low-cristobalite SiO<sub>2</sub> (101) facet terminated by single silanols at 4.9/nm², N atom (in a molecule with no bond to the surface; bonded to 2 C; accepting an H bond from O) of intact adsorbed pyridine, coverage = 0.61/nm2; r2SCAN+rVV10; interatomic distance between bonded N and C atoms 1.34 angstrom; acceptor···H separation in the H bond accepted from O–H 1.61 angstrom; height above the topmost non-hydrogen atom of the adsorbate-free surface 1.3 angstrom
amorphous InGaZnO<sub>4</sub> (a-InGaZnO<sub>4</sub>), Zn atom (bonded to 4 O; 3.47 Å from the defect) at an O vacancy holding two H (charge +2; as one H on metal and a hydroxyl; the missing O was bonded to 3 In and 1 Zn; nearest metals Zn at 1.7 Å, In at 2.2 Å, In at 2.3 Å, In at 2.5 Å and Zn at 3.0 Å); r2SCAN (remark: such values missed their lab check; a learned potential made the glass); zinc-67 quadrupolar coupling C_Q -12.2 MHz; electric field gradient asymmetry parameter 0.36